Computed values

r2SCAN meta-GGA run on WTiB2 (space group Amm2) finished: crystal density = 10.27 g/cc, energy relative to competing phases = 11 meV/atom, cohesive energy (E_coh) = 7.08 eV/atom, density of states at the Fermi level = 0.18 per eV per atom
r2SCAN meta-GGA run on Dy2SeS (space group R-3m) finished: crystal density = 8.13 g/cc, energy relative to competing phases = -7 meV/atom, density of states at the Fermi level = 0.31 per eV per atom
r2SCAN meta-GGA run on CsHf2(AsO4)3 (space group R-3c) finished: crystal density = 5.15 g/cc, energy relative to competing phases = -43 meV/atom, cohesive energy (E_coh) = 5.43 eV/atom
r2SCAN meta-GGA run on InNb5C2 (space group Immm) finished: crystal density = 8.25 g/cc, energy relative to competing phases = 181 meV/atom, cohesive energy (E_coh) = 6.53 eV/atom, density of states at the Fermi level = 0.37 per eV per atom
r2SCAN meta-GGA run on Al3Co4Ge (space group Pmmm) finished: crystal density = 7.02 g/cc, energy relative to competing phases = 27 meV/atom, cohesive energy (E_coh) = 4.60 eV/atom, density of states at the Fermi level = 0.26 per eV per atom
r2SCAN+rVV10 run on lithium lead iodide (space group P21/m) finished: crystal density = 5.10 g/cc, energy relative to competing phases = 19 meV/atom, cohesive energy (E_coh) = 2.76 eV/atom
r2SCAN meta-GGA run on dysprosium aluminate (space group Pnma) finished: crystal density = 7.78 g/cc, energy relative to competing phases = -9 meV/atom; vs observed: density = 7.702 g/cm³ (perovskite, from unit-cell volume)
r2SCAN+rVV10 run on HfCuCsTe3 (space group Cmcm) finished: crystal density = 6.64 g/cc, energy relative to competing phases = -21 meV/atom, cohesive energy (E_coh) = 4.11 eV/atom
r2SCAN meta-GGA run on Na2CO3 (space group P63/mmc) finished: crystal density = 2.44 g/cc, energy relative to competing phases = 27 meV/atom, cohesive energy (E_coh) = 4.90 eV/atom; vs observed: Na2CO3 (C2/m): density = 2.53 g/cm³ (printed as specific gravity), cohesive energy = 2809.5 kJ/mol (298 K)
r2SCAN meta-GGA run on ScInS3 (space group I41/amd) finished: crystal density = 3.63 g/cc, energy relative to competing phases = 29 meV/atom, cohesive energy (E_coh) = 4.51 eV/atom
r2SCAN meta-GGA run on Nb36B23S (space group Pmm2), spin polarisation off finished: crystal density = 7.84 g/cc, cohesive energy (E_coh) = 6.99 eV/atom, density of states at the Fermi level = 0.27 per eV per atom
r2SCANh run on Mg16NS15 (space group Fmm2) finished: crystal density = 2.09 g/cc, energy relative to competing phases = 100 meV/atom
r2SCAN+rVV10 run on Ga2AlN3 (space group Imm2) finished: crystal density = 5.25 g/cc, energy relative to competing phases = 12 meV/atom, cohesive energy (E_coh) = 5.05 eV/atom
r2SCAN meta-GGA run on MgCu2GeSe4 (space group Pmn21) finished: crystal density = 4.96 g/cc, energy relative to competing phases = 20 meV/atom, cohesive energy (E_coh) = 3.52 eV/atom
r2SCAN+rVV10 run on Ge4TeSe3 (space group Pmn21) finished: crystal density = 5.62 g/cc, energy relative to competing phases = 70 meV/atom, cohesive energy (E_coh) = 3.48 eV/atom
r2SCAN+rVV10 run on TiGe2O6 (space group C2/c) finished: crystal density = 4.20 g/cc, energy relative to competing phases = 83 meV/atom, cohesive energy (E_coh) = 5.66 eV/atom
r2SCAN meta-GGA run on In3ZrMg2 (space group Cmmm) finished: crystal density = 6.17 g/cc, energy relative to competing phases = 7 meV/atom, cohesive energy (E_coh) = 3.01 eV/atom, density of states at the Fermi level = 0.31 per eV per atom
r2SCAN meta-GGA run on AlRu2Pa (space group P4/mmm) finished: crystal density = 11.43 g/cc, energy relative to competing phases = 2 meV/atom, cohesive energy (E_coh) = 6.33 eV/atom, density of states at the Fermi level = 0.27 per eV per atom
r2SCAN+rVV10 run on Sn5Ir4 (space group P-4c2) finished: crystal density = 12.71 g/cc, energy relative to competing phases = 49 meV/atom, cohesive energy (E_coh) = 5.53 eV/atom, density of states at the Fermi level = 0.05 per eV per atom
r2SCAN meta-GGA run on Mo4NbSi3 (space group I4/mcm) finished: crystal density = 8.01 g/cc, energy relative to competing phases = 50 meV/atom, cohesive energy (E_coh) = 5.79 eV/atom, density of states at the Fermi level = 0.58 per eV per atom
r2SCAN meta-GGA run on Mo17CuN36 (space group R3m) finished: crystal density = 7.14 g/cc, energy relative to competing phases = 130 meV/atom, cohesive energy (E_coh) = 5.32 eV/atom, density of states at the Fermi level = 0.12 per eV per atom
r2SCAN meta-GGA run on Al8CoFe2 (space group C2/m) finished: crystal density = 4.08 g/cc, energy relative to competing phases = 102 meV/atom, cohesive energy (E_coh) = 4.08 eV/atom, density of states at the Fermi level = 0.33 per eV per atom
r2SCAN meta-GGA run on GaZnPS (space group Pmn21) finished: crystal density = 4.12 g/cc, energy relative to competing phases = 27 meV/atom, cohesive energy (E_coh) = 3.39 eV/atom
revTPSS run on BaCu3Si2 (space group C2/m) finished: crystal density = 6.14 g/cc, density of states at the Fermi level = 0.46 per eV per atom
r2SCAN meta-GGA run on Ta8HfBa7O16N8 (space group Pmm2) finished: crystal density = 8.76 g/cc, energy relative to competing phases = 145 meV/atom, cohesive energy (E_coh) = 6.74 eV/atom, density of states at the Fermi level = 0.10 per eV per atom
r2SCAN+rVV10 run on Bi8Se3 (space group R-3m) finished: crystal density = 8.91 g/cc, energy relative to competing phases = 7 meV/atom, cohesive energy (E_coh) = 2.78 eV/atom, density of states at the Fermi level = 0.06 per eV per atom
r2SCAN meta-GGA run on In2Zn3O6 (space group P1) finished: crystal density = 6.26 g/cc, energy relative to competing phases = 42 meV/atom, cohesive energy (E_coh) = 4.08 eV/atom
r2SCAN meta-GGA run on Hf4CaSr3O12 (space group Pm) finished: crystal density = 7.48 g/cc, energy relative to competing phases = 8 meV/atom, cohesive energy (E_coh) = 6.99 eV/atom
r2SCAN+rVV10 run on Be2Ge2AsP3 (space group C2) finished: crystal density = 3.84 g/cc, energy relative to competing phases = 4 meV/atom, cohesive energy (E_coh) = 4.01 eV/atom
r2SCAN meta-GGA run on Hf3ErN4 (space group Pm-3m) finished: crystal density = 13.06 g/cc, energy relative to competing phases = 65 meV/atom, density of states at the Fermi level = 0.25 per eV per atom
r2SCAN+rVV10 run on BiAg2BaSb (space group P4/nmm) finished: crystal density = 8.19 g/cc, energy relative to competing phases = -1 meV/atom, cohesive energy (E_coh) = 3.34 eV/atom, density of states at the Fermi level = 0.27 per eV per atom
r2SCAN meta-GGA run on AgMg2GaTe4 (space group I-42m) finished: crystal density = 4.74 g/cc, energy relative to competing phases = 14 meV/atom, cohesive energy (E_coh) = 2.96 eV/atom